Simulation summary

We ran rev-vdW-DF2 on the band of the Si-As stretch of AsH2 bonded to Si (mixed with the motion of the slab's own bonds; one mode per cell) at the reacting site after the step AsH3(g) → AsH2* + H* (at the two atoms of one dimer (bare Si and bare Ge)) on bare silicon (001) surface with a 2×1 reconstruction (cell area 2.4 nm²) (remark: the product may have lower forms; less sure, as it couples to atoms that were held) and found that its harmonic frequency ω is 388 cm^-1.

We ran HSE06 at r2SCAN's lattice on a titanium-for-silicon substitution next to the hydrogen interstitial in β-trisilicon tetranitride (charge 0, Cs symmetry, local vibrational mode: the 3rd highest of 3, mostly of atoms other than the defect's H, in a phonon gap) (remark: its lab check passed, but had no case like this) and found that its harmonic frequency ω is 793 cm^-1.

When the band of the O-H stretch of hydrogen-bonded OH bonded to Mo (one mode per cell) at the reacting site after the step O-MoCl4* + H2O → O-MoCl3(OH)* + HCl (earlier: MoCl5 binds at O-H and loses Cl as HCl) on α-cristobalite SiO2(101) surface with 4.9 single silanol groups per nm² (cell area 1.6 nm²) is calculated with DFT (PBEsol) (remark: such values missed their lab check in r2SCAN+rVV10; the product may have lower forms), the harmonic frequency ω is 2578 cm^-1.

We ran r2SCAN+rVV10 on the band of the O-H stretch of hydrogen-bonded OH bonded to two Hf (the 2nd highest in wavenumber of 3 such; one mode per cell) at the reacting site after the step (O)2HfCl2* + H2O → (O)2HfCl(OH)* + HCl (earlier: HfCl4 binds at O-H and loses Cl as HCl, then the grafted group loses Cl as HCl to another O-H) on hydroxylated monoclinic HfO2(-111), with 2.3 terminal OH and 2.3 bridging OH per nm² (1.3 nm² cell) (remark: such values missed their lab check in r2SCAN+rVV10; the product may have lower forms) and found that its harmonic frequency ω is 3152 cm^-1 and its harmonic wavenumber with deuterium substituted for hydrogen is 2299 cm^-1.

When a gain peak (mostly the N-C stretch of CH3 bonded to N; the higher in wavenumber of 2 such) in the infrared difference spectrum (after less before, reacting groups only, field normal to the surface, 20 cm-1 line width) of the step O-H* + Hf(NEtMe)4 → O-Hf(NEtMe)3* + HNEtMe on 2×1-reconstructed (100) face of germanium with each row consisting of identically oriented OH–Ge–Ge–H dimers (cell area 1.3 nm²) is calculated with r2SCAN+rVV10 (remark: the product may have lower forms), the harmonic frequency ω is 1171 cm^-1.

We ran DFT (PBEsol) on the band of the bend of OH bonded to two Al and Hf (the higher in wavenumber of 2 such; 2 modes per cell) at the reacting site after the step O-H* + HfCl4 → O-HfCl3* + HCl on hydroxyl-terminated α-Al2O3(0001) (15.3 μ-OH/nm²) (cell area 1.4 nm²) (remark: such values missed their lab check in r2SCAN+rVV10; the product may have lower forms) and found that its harmonic vibrational frequency (intensity-weighted average) is 1090 cm^-1.

When the band of the Si-H stretch of SiH bonded to three C (2 modes per cell) at the reacting site before the step H* + H* → H2(g) (at two neighbouring atoms of a step's edge (Si-H and Si-H); with very narrow terraces) on H-terminated 4H-SiC(000-1) with bilayer steps (cell area 2.6 nm²) is calculated with rev-vdW-DF2, the harmonic vibrational frequency (intensity-weighted average) is 2069 cm^-1.

When a lithium-for-gallium substitution next to the hydrogen interstitial in monoclinic gallia (charge -1, at a 4-fold site of Ga, Cs symmetry, local vibrational mode: the highest of 2, mainly a stretch of O-H) is calculated with PBEsol at r2SCAN's lattice, the harmonic frequency ω is 3493 cm^-1.